Calculated properties

Task: estimate the DFT-r2SCAN result for an In atom (bonded to 4 O at 2.05 to 2.12 Å) in non-crystalline In-Zn oxide of metal composition In:Zn = 2:1 (pristine structure from quench run 1) (remark: such values missed their lab check, which had only other elements; a learned potential made the glass).
Answer: quadrupole coupling C_Q of ¹¹⁵In 191 MHz and field-gradient asymmetry η 0.76

Q: What does transition-state theory on r2SCAN-D4//PBE0-D3(BJ) give for the gas-phase reaction WF4 + H2 → WHF3 + HF (remark: not checked against measurements; the saddle lies below the separated products; the products need a change of spin; oxidative addition wasn't searched)?
A: The log10 of the rate per molecule in s⁻¹ under 100 Pa of the co-reactant (200 °C) is -8.9, the log10 of the rate per molecule in s⁻¹ under 100 Pa of the co-reactant (300 °C) is -6.6 and the log10 of the rate per molecule in s⁻¹ under 100 Pa of the co-reactant (400 °C) is -5.0.

Q: What does r2SCAN+rVV10 give for Mo3 adsorbed on single-layer 1T-PtSe2 (remark: a lower structure may have been missed; this method missed its lab check; reactions weren't searched for, so a lower one may exist)?
A: The energy of a form that breaks surface bonds, relative to the lowest intact form is -5.68 eV.

Q: What does PBEsol (partly with r2SCAN force constants) + T-matrix and Boltzmann transport give for an interstitial Cu atom (Cu(i)) in alpha-aluminium oxide [R-3c, rhombohedral] (defect charge +1, concentration 1e20 cm⁻³, carrier-phonon scattering not included) (remark: the same calculation in r2SCAN missed its lab check on dopants that give free carriers; the defect's scattering is probably a little low; rough, as an atom is too loosely held to be harmonic)?
A: The mean phonon-defect scattering rate (2 THz) is 1.3 ns⁻¹, the mean phonon-defect scattering rate (3 THz) is 8.5 ns⁻¹, the mean phonon-defect scattering rate (4 THz) is 90 ns⁻¹, the mean phonon-defect scattering rate (6 THz) is 96 ns⁻¹, the mean phonon-defect scattering rate (8 THz) is 120 ns⁻¹ and the mean phonon-defect scattering rate (12 THz) is 150 ns⁻¹.